NbN [I4₁md], neutral vacancy on the N sublattice, 36-atom cell, N-rich
functional: MACE-MPA-0 (machine-learned potential)
E_f: 3.06 eV

InGa3Te4 [I-42m]
functional: DFT (LDA)
atomic volume: 26.8 Å³/atom

Mn3Sn [P63/mmc], (0001) surface, 4.2 Å film
functional: DFT-PBEsol
electron work function: 4.53 eV

(112̄0) CuPt-ordered InSb₀.₅As₀.₅ surface, 6.8 Å film
functional: DFT-PBE
surface energy σ: 0.39 J/m²

SnPtS4 [C2/m], sheet, 1 layer
functional: DFT-PBE
ionization potential: 6.28 eV

(010) Ta₂NbCN₂ surface [Amm2], 18.2 Å film
functional: DFT (LDA)
electron work function: 4.69 eV

(010) ordered In₀.₅Ga₀.₅N surface [Cm], 5.0 Å film
functional: DFT-PBEsol
electron affinity χ: 4.75 eV

Si4CGe3 [Cm], (010) surface, 7.3 Å film
functional: DFT (LDA)
surface energy σ: 1.08 J/m²

ordered In₀.₄Ga₀.₆P₀.₂As₀.₈ [I4̄m2]
functional: DFT-PBEsol
lowest zone-centre optic mode frequency (negative when imaginary): 48.44 1/cm

(010) CoPt₂Ni₂ surface [Imm2], 3.6 Å film
functional: DFT-PBEsol
net spin moment: 0.90 Bohr magnetons per atom

Al₃PAs₂ [Imm2], neutral vacancy on the As sublattice, 30-atom cell
functional: DFT-PBE
mean radial displacement of the defect's first coordination shell (positive outward): -0.230 angstrom
maximum host-atom displacement Δr_max: 0.500 angstrom

Pb3CdTe4 [R-3m], (11-20) surface, 6.7 Å film
functional: DFT-PBEsol
average nearest-neighbour interatomic distance: 2.939 angstrom
slab thickness d between the centres of the outermost atoms: 4.543 angstrom
shortest interatomic distance d_min: 2.711 angstrom